Simulation summary

## CoFe, (110) film, about 10 Å thick, with Pt for the outermost Fe
PBE results
magnetization M: 1.76 Bohr magnetons per atom

## L12 Ni₃Pd(111) surface (No. 221), 6.3 Å film
PBE results
magnetization M: 0.66 Bohr magnetons per atom

## NiCu₂(100) surface (No. 71), 3.7 Å film
PBEsol results
magnetization M: 0.15 Bohr magnetons per atom

## FeSbO₄ (ferric antimonate) (No. 109), (110) slab, 4.7 Å film
PBE results
magnetization M: 0.82 Bohr magnetons per atom

## bcc elemental iron(001) surface, 21.2 Å film
PBE results
magnetization M: 2.35 Bohr magnetons per atom

## Fe2CoAl (P4/mmm), (110) surface, 3.8 Å film
PBE results
magnetization M: 1.63 Bohr magnetons per atom

## ilmenite-type MnNiO₃(0001) surface, 9.1 Å film
PBEsol results
remark: not the ground state; doubtful
magnetization M: 0.98 Bohr magnetons per atom

## IrCo (No. 194)
PBE results
remark: not the ground state; doubtful
magnetization M: 0.86 Bohr magnetons per atom

## Fe₂O₃ (diiron trioxide) (No. 167)
WC results
magnetization M: 0.40 Bohr magnetons per atom
experiment: Fe2O3 (maghemite (γ)): saturation moment per atom 0.476 μB (0 K)

## PdNi(112̄0) surface (No. 166), 8.1 Å film
PBE results
magnetization M: 0.56 Bohr magnetons per atom

## PbNiI4 (C2/m), sheet, 1 layer
LDA results
magnetization M: 0.33 Bohr magnetons per atom

## TiVO₄(100) surface (No. 65), 9.8 Å film
PBE results
magnetization M: 0.17 Bohr magnetons per atom

## FeAlF5 (Immm)
PBEsol results
magnetization M: 0.57 Bohr magnetons per atom

## MnCoPtNi (No. 25)
PBEsol results
magnetization M: 1.49 Bohr magnetons per atom

## VO2, (100) film, about 11 Å thick, with Se for the outermost O
PBEsol results
magnetization M: 0.34 Bohr magnetons per atom

## CuCrS2 (R3m), (11-20) surface, 5.2 Å film
LDA results
magnetization M: 0.75 Bohr magnetons per atom

## CsNiCl₃ (caesium nickel chloride) (No. 194), (112̄0) slab, 10.6 Å film
PBEsol results
magnetization M: 0.40 Bohr magnetons per atom

## NiFe (C2/m), (100) surface, 8.1 Å film
PBEsol results
magnetization M: 1.66 Bohr magnetons per atom

## CrCl₃ (chromic chloride) (No. 12), sheet, 1 layer
vdW-DF results
magnetization M: 0.75 Bohr magnetons per atom

## GdYGe2 (Amm2), (010) surface, 4.3 Å film
r2SCAN results
magnetization M: 2.11 Bohr magnetons per atom

## YCo₄Ni (No. 65)
PBEsol results
magnetization M: 1.01 Bohr magnetons per atom

## orthorhombic manganese monophosphide(100) surface (No. 62), 5.2 Å film
PBE results
magnetization M: 1.21 Bohr magnetons per atom

## L12 Fe3Ga (Pm-3m), (111) surface, 4.2 Å film
LDA results
magnetization M: 1.29 Bohr magnetons per atom

## TiVCo4Sn2 (P4/mmm)
PBEsol results
remark: doubtful: the smearing may have much effect on the result
magnetization M: 0.60 Bohr magnetons per atom

## SrPbRu₂O₆ (No. 121)
RPBE results
magnetization M: 0.30 Bohr magnetons per atom

## Ti₂Co₃Al₃(112̄0) surface (No. 160), 4.1 Å film
PBEsol results
magnetization M: 0.50 Bohr magnetons per atom

## FeMoSi₂ (No. 4)
PBE results
magnetization M: 0.17 Bohr magnetons per atom

## CsCrCl3 (C2/m), (100) surface, 18.6 Å film
LDA results
remark: not the ground state
magnetization M: 0.80 Bohr magnetons per atom

## Cs₂TiPCl(112̄0) surface (No. 187), 6.4 Å film
r2SCAN results
magnetization M: 0.13 Bohr magnetons per atom

## Co₂GaAs, (001) film, about 9 Å thick (on the ordered crystal's own axes), with Fe for the outermost Co
PBE results
magnetization M: 0.35 Bohr magnetons per atom

## fcc cobalt metal(001) surface, 15.8 Å film
WC results
magnetization M: 1.69 Bohr magnetons per atom

## NbTiO4 (I-4m2)
revPBE results
magnetization M: 0.12 Bohr magnetons per atom